{"formula": "Cd2Hg2ZnSe5", "sg": "I-4m2", "case": "S substituting for Se (next to 2 Cd and 2 Zn), 10% S", "xc": "DFT (PBEsol)", "computed gap between filled and empty levels [eV]": 0.000}
{"formula": "monoclinic Hf2VS3Se3", "sg": "#8", "case": "nanosheet, 2L", "xc": "rVV10", "computed band gap [eV]": 0.00}
{"formula": "tetragonal Mg2Mo4Ni5Rh", "sg": "#139", "xc": "DFT (PBEsol)", "volume [Å³ per atom]": 13.2}
{"formula": "YSc2N3", "sg": "P-3m1", "case": "Hf substituting for Sc, 1 in 8", "xc": "BLYP", "density of states within about 0.4 eV of the Fermi level [states/eV per atom]": 0.095}
{"formula": "hexagonal YGaO3", "sg": "P63cm", "xc": "evGW@r2SCAN", "computed widest gap near the Fermi level [eV]": 5.478, "computed gap between filled and empty levels [eV]": 5.478}
{"formula": "orthorhombic Mg2Rh3Si", "sg": "#65", "case": "(010) slab, 19.0 Å thin film", "xc": "hybrid DFT (HSE06)", "remark": "doubtful: it includes the strain energy of another functional's geometry", "surface energy [J/m²]": 1.94}
{"formula": "cubic CmO2", "sg": "#225", "case": "fluorine replacing oxygen (F(O)), 1 in every 16 substituted", "xc": "DFT (PBEsol)", "remark": "doubtful", "density of states within about 0.4 eV of the Fermi level [states/eV per atom]": 0.613, "spin polarisation near the Fermi level [%]": 100}
{"formula": "tetragonal Rb4KI5", "sg": "#139", "case": "(110) slab, 14.5 Å thin film", "xc": "N12", "electron affinity [eV]": 1.54}